Computed values

At the r2SCAN+rVV10 with HSE06 band edges level, the BeO (10−10) (wurtzite type)–Pb (001) interface shows an electron barrier of 4.95 eV.
According to r2SCAN with hybrid band edges, amorphous Zr0.8Ga0.2O1.63N0.18 on 4H-SiC (remark: a learned potential made the glass; this method failed a lab check: barrier for electrons) has an electron barrier of 0.441 eV.